Simulation summary

| Compound | Space group | Case | Method | Real part of the film's complex refractive index at 193 nm | k_film(193 nm) |
|---|---|---|---|---|---|
| Cu₂V₂O₇ (copper vanadium oxide) | P2₁/c | gap: HSE06, wavelength: 193, period: 100, width: 30, height: 150 | r²SCAN+U with the gap of HSE06, with independent particles | 2.45 | 1.30 |